{"formula": "amorphous InGaZnO₄ generated with a cooling rate of 270 K/ps", "case": "In atom (bonded to 6 O; 3.90 Å from the defect) at an O vacancy holding one H (charge -1; as H on metal; the missing O was bonded to 1 In, 1 Ga and 2 Zn; nearest metals Zn at 1.7 Å, Zn at 1.8 Å, Ga at 1.8 Å, In at 2.6 Å and Zn at 3.3 Å)", "xc": "DFT-r2SCAN", "remark": "such values missed their lab check, which had only other elements; a learned potential made the glass; it may ionize in a larger cell; metals trap two of the electrons, and in HSE06 such forms are almost never as stable as charge +1", "¹¹⁵In NMR quadrupolar coupling parameter C_Q [MHz]": -149, "ηQ": 0.65}